DFT results

r2SCAN+rVV10 run on polar Pca2₁ phase of Hf0.5Zr0.5O2 with 6.25 cat.% Ca and compensating vacancies on 3.12% of O sites, film orientation (111), -2% biaxial strain, single quasi-random Hf15Zr15Ca2O62 supercell, lowest unconstrained path located for switching 32 formula units finished: V/N_cation at the transition state = 33.73 Å³, theoretical VBM–CBM gap (at the transition state) = 4.34 eV
DFT-HSE06 run on m-hafnium oxide, Si replacing Hf adjacent to a H interstitial defect (Si_Hf–H_i), net spin moment: 0 μB for charge +1, 1 μB for charge 0 (remark: one charge is never the lowest (negative U); one vibration describes it poorly; such values missed their lab check) finished: Huang–Rhys factor in charge state +1, starting from the geometry of charge state 0 = 53, effective phonon frequency ħΩ for charge state +1 in the +1/0 configuration coordinate diagram = 54 meV, effective phonon frequency ħΩ for charge state 0 in the +1/0 configuration coordinate diagram = 30 meV